Calculated properties

C2/m Ni3Sn4(001) on F-43m GaN(100)
functional: r2SCAN+rVV10 with HSE06 band edges
remark: this method failed a lab check: a barrier's change between two metals on one substrate
electron Schottky barrier: 1.24 eV
hole Schottky barrier: 1.76 eV

monolayer Bi2Te3 on Sb(0001)
functional: r2SCAN+rVV10 with HSE06 band edges
remark: this method failed a lab check: a barrier's change between two contacts, against spectra
electron Schottky barrier: -0.779 eV
hole Schottky barrier: 1.217 eV

Zr(10-10)/CsPbF3(100) Schottky contact
functional: r2SCAN+rVV10 with HSE06 band edges
remark: this method failed a lab check: a barrier's change between two metals on one substrate
electron Schottky barrier: 1.61 eV

Rh(001) on SiO2(111) (α-cristobalite structure)
functional: r2SCAN+rVV10 with HSE06 band edges
electron Schottky barrier: 2.76 eV

CuS in contact with 4H-SiC(0001)
functional: r2SCAN with HSE06 band edges
remark: this method failed its lab check
electron Schottky barrier: 0.68 eV

Ti(11-20)/1L-PbI2 junction
functional: r2SCAN+rVV10 with HSE06 band edges
remark: the sheet didn't stay whole; this method failed a lab check: a barrier's change between two contacts, against spectra
electron Schottky barrier: 1.23 eV

ScGa3 on InGaAs2(001)
functional: r2SCAN with HSE06 band edges
remark: this method failed its lab check
electron Schottky barrier: -0.22 eV
hole Schottky barrier: 0.74 eV

Zr2Rh on Cd2SeTe(001)
functional: r2SCAN with HSE06 band edges
remark: this method failed its lab check
electron Schottky barrier: -0.10 eV
hole Schottky barrier: 1.20 eV

PtPb4 in contact with Cd2SeTe(110)
functional: r2SCAN with HSE06 band edges
remark: this method failed its lab check
electron Schottky barrier: 0.34 eV

Ru on CdZnTe2(001)
functional: r2SCAN with HSE06 band edges
remark: this method failed a lab check: a barrier's change between two contacts on one III–V crystal; this method failed a lab check: a barrier's change between two nitrides or other such compounds on Si or Ge
electron Schottky barrier: 0.96 eV
hole Schottky barrier: 0.51 eV

PdSn4 in contact with Si(111)
functional: r2SCAN with HSE06 band edges
remark: this method failed its lab check
electron Schottky barrier: 0.79 eV
hole Schottky barrier: 0.33 eV

Zn in contact with β-Ga2O3(-201)
functional: r2SCAN with HSE06 band edges
remark: this method failed its lab check
electron Schottky barrier: 0.51 eV
hole Schottky barrier: 3.68 eV

P-6m2 TaN(10-10) on Fm-3m PbS(100)
functional: r2SCAN+rVV10 with HSE06 band edges
remark: this method failed a lab check: a barrier's change between two metals on one substrate
electron Schottky barrier: 0.22 eV

HfW2(111)/FeSe2(010) Schottky contact
functional: r2SCAN+rVV10 with HSE06 band edges
remark: this method failed a lab check: a barrier's change between two metals on one substrate
electron Schottky barrier: 0.88 eV
hole Schottky barrier: 0.68 eV

ZrSi2(010)/Bi4Ge3O12(100) Schottky contact
functional: r2SCAN+rVV10 with HSE06 band edges
remark: this method failed a lab check: a barrier's change between two metals on one substrate
electron Schottky barrier: 1.61 eV

PtTe2(0001)/PbS(100) Schottky contact
functional: r2SCAN+rVV10 with HSE06 band edges
remark: this method failed a lab check: a barrier's change between two metals on one substrate
electron Schottky barrier: 0.19 eV
hole Schottky barrier: 0.11 eV

IrGa in contact with InGaAs2(110)
functional: r2SCAN with HSE06 band edges
remark: this method failed its lab check
electron Schottky barrier: -0.09 eV
hole Schottky barrier: 0.61 eV

amorphous Nb0.9Ga0.1O2.4 deposited on 1L-WS2
functional: r2SCAN with hybrid band edges
remark: a learned potential made the glass; this method failed its lab check
electron tunneling barrier: -0.157 eV
hole tunneling barrier: 3.027 eV

Ru(10-10)/1L-BiOI junction
functional: r2SCAN+rVV10 with HSE06 band edges
remark: this method failed a lab check: a barrier's change between two contacts, against spectra
electron Schottky barrier: -0.524 eV

LaInO3(010) (orthorhombic perovskite structure) covered by Ru(0001)
functional: r2SCAN+rVV10 with HSE06 band edges
electron Schottky barrier: 1.93 eV

TaAs(001)/SrCO3(101) Schottky contact
functional: r2SCAN+rVV10 with HSE06 band edges
remark: this method failed a lab check: a barrier's change between two metals on one substrate
electron Schottky barrier: 3.74 eV
hole Schottky barrier: 2.66 eV

Mg2Er in contact with ZnO(000-1)
functional: r2SCAN with HSE06 band edges
remark: this method failed its lab check; 4f levels left out
electron Schottky barrier: -0.18 eV

amorphous Nb2Sr2O7 on Si
functional: r2SCAN with hybrid band edges
remark: a learned potential made the glass; this method failed its lab check
electron tunneling barrier: 1.135 eV

Ca2In on GaN(0001)
functional: r2SCAN with HSE06 band edges
remark: this method failed its lab check
electron Schottky barrier: 0.95 eV
hole Schottky barrier: 2.20 eV